{"formula": "InGa2Sb3N6", "sg": "Amm2", "xc": "WC", "remark": "doubtful: it includes the strain energy of another functional's geometry", "E_form [eV per atom]": 0.30}
{"formula": "monoclinic Cu₂AlGaTe₄", "sg": "No. 7", "xc": "GAM", "E_form [eV per atom]": -0.11}
{"formula": "tetragonal Rb₂AgHoF₆", "sg": "No. 123", "xc": "mBEEF", "remark": "doubtful: it includes the strain energy of another functional's geometry", "E_form [eV per atom]": -3.12}
{"formula": "tetragonal LaTa₂Si₂", "sg": "No. 139", "xc": "PET-OMAD-S (machine-learned potential)", "E_form [eV per atom]": -0.55}
{"formula": "monoclinic P₄Se₂S₃", "sg": "No. 15", "xc": "rev-vdW-DF2", "E_form [eV per atom]": -0.05}
{"formula": "triclinic Ga₂AlB₂As₅", "sg": "No. 1", "xc": "GGA-PBEsol", "E_form [eV per atom]": -0.08}
{"formula": "tetragonal BaMg₂AgSi", "sg": "No. 107", "xc": "r2SCAN meta-GGA", "E_form [eV per atom]": -0.32}
{"formula": "rhombohedral MnPtTe", "sg": "No. 160", "xc": "DFT-LDA", "remark": "doubtful: it includes the strain energy of another functional's geometry", "E_form [eV per atom]": 0.06}
{"formula": "Sb2Ga2PAs3", "sg": "F-43m", "xc": "r2SCAN meta-GGA", "E_form [eV per atom]": 0.14}
{"formula": "monoclinic NaIn₂Br₃", "sg": "No. 15", "case": "C2 configuration, 56% heteroatomic pairs", "xc": "DFT-LDA", "remark": "doubtful: it includes the strain energy of another functional's geometry", "E_form [eV per atom]": -1.06}
{"formula": "In2GaBP4", "sg": "I-42m", "xc": "MS1", "E_form [eV per atom]": -0.17}
{"formula": "Au4In3Sb3", "sg": "P3m1", "xc": "GGA-PBEsol", "E_form [eV per atom]": -0.13}
{"formula": "Ti6In2O", "sg": "Fm-3m", "xc": "MACE-MPA-0 (machine-learned potential)", "E_form [eV per atom]": -0.75}
{"formula": "orthorhombic RbAg₃I₆", "sg": "No. 65", "xc": "WC", "remark": "doubtful: it includes the strain energy of another functional's geometry", "E_form [eV per atom]": -0.58}
{"formula": "hexagonal Zr₁₂ScAl₅N₆", "sg": "No. 189", "xc": "r2SCAN meta-GGA", "E_form [eV per atom]": -1.19}
{"formula": "rhombohedral Pb₃CdSnTe₅", "sg": "No. 166", "case": "R3m configuration, 14% heteroatomic pairs", "xc": "SCAN+rVV10", "remark": "doubtful: it includes the strain energy of another functional's geometry", "E_form [eV per atom]": -0.32}
{"formula": "tetragonal Sc₂HfAs₃", "sg": "No. 139", "xc": "HSE06 hybrid DFT", "remark": "doubtful: it includes the strain energy of another functional's geometry", "E_form [eV per atom]": -1.47}
{"formula": "monoclinic In₂STe₂", "sg": "No. 12", "xc": "DFT-LDA", "remark": "doubtful: it includes the strain energy of another functional's geometry", "E_form [eV per atom]": -0.35}
{"formula": "Ni3Tl2Se2", "sg": "R-3m", "xc": "r2SCAN meta-GGA", "E_form [eV per atom]": -0.24}
{"formula": "tetragonal Mn₂AgSnSe₄", "sg": "No. 121", "xc": "DFT-LDA", "remark": "doubtful: it includes the strain energy of another functional's geometry", "E_form [eV per atom]": -0.01}
{"formula": "orthorhombic Ca₃NbN₃", "sg": "No. 63", "xc": "PET-OMat-S (machine-learned potential)", "E_form [eV per atom]": -1.04}
{"formula": "orthorhombic KCu₂AsO₄", "sg": "No. 23", "xc": "MACE-MPA-0 (machine-learned potential)", "E_form [eV per atom]": -1.17}
{"formula": "orthorhombic PbAu₂GeO₄", "sg": "No. 23", "xc": "MACE-MPA-0 (machine-learned potential)", "E_form [eV per atom]": -0.86}
{"formula": "cubic RuCuZn₂", "sg": "No. 225", "xc": "RPA@r2SCAN", "E_form [eV per atom]": -0.04}
{"formula": "monoclinic Au₂HfSe₃", "sg": "No. 12", "xc": "HSE06 hybrid DFT", "E_form [eV per atom]": -0.70}
{"formula": "tetragonal Nb₃Cu₅", "sg": "No. 123", "xc": "r2SCAN meta-GGA", "E_form [eV per atom]": 0.08}
{"formula": "cubic Sr₂UZnO₆", "sg": "No. 225", "xc": "HSE06 hybrid DFT", "E_form [eV per atom]": -2.84}
{"formula": "Co9AuSn2", "sg": "P-3m1", "xc": "HSE06 hybrid DFT", "remark": "doubtful: it includes the strain energy of another functional's geometry", "E_form [eV per atom]": 0.01}
{"formula": "RbBe4As3", "sg": "P4/mmm", "xc": "BEEF-vdW", "E_form [eV per atom]": -0.22}
{"formula": "Rh3Zn", "sg": "Imm2", "xc": "MACE-MPA-0 (machine-learned potential)", "E_form [eV per atom]": -0.16}
{"formula": "cubic CrZn₁₂", "sg": "No. 204", "xc": "HSE06 hybrid DFT", "remark": "not the ground state; doubtful", "E_form [eV per atom]": 0.08}
{"formula": "tetragonal Na₃RhO₄", "sg": "No. 139", "xc": "AM05", "remark": "doubtful: it includes the strain energy of another functional's geometry", "E_form [eV per atom]": -1.08}